Simulation summary

1. amorphous In-Zn oxide (In:Zn = 5:1), In atom (with a share of the trapped electrons; neighbours O at 2.14, 2.18, 2.26 and 2.28 Å; nearest metal In at 2.90 Å; 1.95 Å from the defect) at an O vacancy (charge 0; the missing O was bonded to 4 In; nearest metals In at 1.9 Å, In at 1.9 Å, In at 2.3 Å, In at 2.4 Å and In at 3.8 Å): r2SCAN (remark: a learned potential made the glass; it may ionize in a larger cell) gain ΔNs in sphere-integrated s-state occupation, referenced to the same atom in the defect-free system 0.10
2. corundum (Al₂O₃), Cu atom occupying an Al lattice site, total magnetic moment 1 μB for q = -1 and 0 μB for q = -2: HSE06 (remark: such values missed their lab check) PL band width W(0 K) for electron capture by the -1 state 0.62 eV, emission linewidth at 0 K for hole capture by the -2 charge state 0.61 eV
3. a single Hf adatom on monolayer MoTe2: transition-state theory on r2SCAN+rVV10 (remark: this method missed its lab check on barriers; the adatom is metastable, as it's lower once it enters or rearranges the surface) single-path hopping rate in the most favorable direction at 25 °C 260 s⁻¹, single-path hopping rate in the most favorable direction at 100 °C 28000 s⁻¹, single-path hopping rate in the most favorable direction at 250 °C 5.6e+06 s⁻¹, single-path hopping rate in the most favorable direction at 400 °C 1.1e+08 s⁻¹
4. amorphous La2O3, reaction La-O + HBr → La-Br + H-O of one molecule with one La-O bond, at one 2.46 Å bond picked as typical, with the attacked La bonded to 7 O, and the leaving O to 4 La at angles of 104°, 106° and 135° to the bond: r2SCAN+rVV10 (remark: this method missed its lab check on reaction energies; a learned potential made the glass; other bonds change too; the search is unsure in glasses with a metal; the molecule falls apart with no barrier; the attacked bond doesn't fully break; includes a lasting rearrangement of the glass) reaction energy relative to the gas-phase molecule and the pristine glass (negative = exothermic) -1.23 eV
5. InAl3P4 (P-43m), H on P's site, an ordered alloy: r2SCAN nearest-neighbour H–Al distance, charge state +2 1.78 Å, distance of the H atom from the lattice site, charge +2 0.89 Å, nearest-neighbour H–Al distance, charge state 0 1.84 Å, distance of the H atom from the lattice site, charge 0 1.32 Å, nearest-neighbour H–Al distance, charge state -1 1.72 Å, distance of the H atom from the lattice site, charge -1 1.28 Å
6. α-AlF3(01-12) with one added AlF3 unit, reaction Al(tfac)* + 2 F* → AlF2(tfac)(g) (tfac = trifluoroacetylacetonate) at the added Al atom (originally bonded to 5 F), 1.92 nm² cell: rev-vdW-DF2//r2SCAN+rVV10 (remark: not checked against measurements; a state may be metastable) desorption energy (E_des) of the etch product 2.41 eV
7. ZrO₂(-111) (monoclinic phase, bare surface), ligand transfer O* + TiF4 → O-TiF3* + F*, which hands F to a top Zr atom (originally bonded to 6 O), 1.33 nm^2 surface supercell: rev-vdW-DF2//r2SCAN+rVV10 (remark: not checked against measurements) adsorption energy E_ads prior to reaction, with negative values for exothermic adsorption -2.35 eV, reaction energy relative to the separated reactants -2.23 eV
8. nitrided SiO2 on 4H-SiC(11-20), Si atom (bonded to 4 C at 1.88 to 1.91 Å; 4.5 Å from the defect's centre; 6.8 Å into the 4H-SiC from the interface) at interstitial H (charge +1; 4.8 Å into the 4H-SiC from the interface) in a stack: HSE06 ΔSCF (remark: atoms' shifts narrowly missed their lab check; one small model of the interface; the frozen core made Si's shifts 12% too large in test molecules) Si 2p binding energy minus its average over interior sites of the 4H-SiC without the defect 0.41 eV
9. Ag→Rh substitution (Ag in place of Rh) at the Σ3 (112)[1-10] symmetric tilt GB in CsCl-structure RhAl, 1 solute atom per 0.87 nm²: PBEsol (remark: not checked against measurements) energy of the solute at its most stable segregation site minus that on a substitutional site in bulk RhAl -0.93 eV
10. monoclinic HfO₂ (No. 14), defect pair of a F atom occupying an O lattice site and a Lu atom occupying a Hf lattice site, charge +1, spin 1/2, on the O site with 3 Hf at a mean 2.08 Å, about C1 symmetry, nucleus: Hf with 7 O at 2.04 to 2.24 Å, 2.15 Å from the atom with the most spin: DD-PBE0 on HSE06 geometries Voronoi spin population of the atom -0.012 electrons
11. free-standing (101) slab of tetragonal (P42/nmc) ZrO₂ with 6 cation layers, Miller indices on a 3.6 × 3.6 × 5.2 Å lattice, 2 H₂O on both surfaces, 1 Sr dopant(s) on Zr sites + 1 O vacancy per 45 Å², dopants in the central layers of the film: LDA on r2SCAN+rVV10 geometries (remark: not checked against measurements; includes a rearrangement of a face; sensitive to the arrangement of H) unsigned change in vacuum-level step relative to the undoped film 0.15 eV
12. reaction in water in which H₂O₂ oxidizes the Si–H bond of Si(SiH₃)₂(OH)–H (a molecular model of silicon), 3 more waters included explicitly, 1 mol dm⁻³ etchant, oxidation proceeds stepwise: r2SCAN-D4/SMD//B3LYP-D4 (remark: this method missed its lab check) log10(k_Eyring/s⁻¹) per bond at 25 °C with 1 mol/L etchant 0.3